Cu substituting for Ti at the Σ5 (210)[001] symmetric tilt grain boundary in rock-salt TiN, one solute atom per 0.80 nm² / DFT-PBEsol (remark: not checked against measurements; the solute relaxes over 1 Å off that site) / segregation energy from a substitutional site in bulk TiN (negative if bound) (most stable site): -0.74 eV